First-principles data

- ordered InSe0.5S2.5 in No. 1: optB86b-vdW hole effective mass mh* harmonically averaged over directions 1.341 m0